Simulation summary

With PET-OMat-S (machine-learned potential), we obtain for Ba2AgAuBi2 in P-6m2 (-3% uniaxial strain along [0001]) a strain-induced change in total energy of 2.723 meV per atom and an applied uniaxial stress (σ > 0 for tension) of -0.811 GPa.
Calculations on W3MoO12 in P4mm (-0.75% biaxial strain in the (001) plane) with PET-MAD-S 1.6 (machine-learned potential) yield a strain-induced change in total energy of 1.844 meV per atom and a ⟨σ∥⟩ (tension positive) of -2.813 GPa.
With DFT (PBEsol), we obtain for CaMg2Bi2 in P-3m1, trigonal (ε_[11-20] = -3%, uniaxial) a strain-induced change in total energy of 5.290 meV per atom and an applied uniaxial stress (σ > 0 for tension) of -1.825 GPa.
Calculations on 2H-barium cobaltite in P63/mmc, hexagonal (+1% biaxial strain parallel to (0001)) with PET-OMat-S (machine-learned potential) yield a strain-induced change in total energy of 1.633 meV per atom and a ⟨σ∥⟩ (tension positive) of 2.022 GPa.
With MACE-MPA-0 (machine-learned potential), we obtain for Mn2FePtNi4 in Pmm2, orthorhombic (-3% biaxial strain parallel to (010)) a strain-induced change in total energy of 21.09 meV per atom and a ⟨σ∥⟩ (tension positive) of -9.823 GPa.
With DFT (PBE), we obtain for niobium nitride in I41md, tetragonal (+1% biaxial strain parallel to (100)) a strain-induced change in total energy of 4.679 meV per atom and a ⟨σ∥⟩ (tension positive) of 7.016 GPa.
Calculations on Ba2ZrTiO6 in P4/mmm, tetragonal (biaxially strained by -4.5% in the (001) plane, cell otherwise fixed) with PET-OMat-S (machine-learned potential) yield a strain-induced change in total energy of 76.90 meV per atom and a ⟨σ∥⟩ (tension positive) of -21.88 GPa.
With SevenNet-0+D3(BJ) (machine-learned potential), we obtain for Mg3ZnO4 in R-3m, rhombohedral (-1% biaxial strain parallel to (0001)) a strain-induced change in total energy of 1.971 meV per atom and a ⟨σ∥⟩ (tension positive) of -3.413 GPa.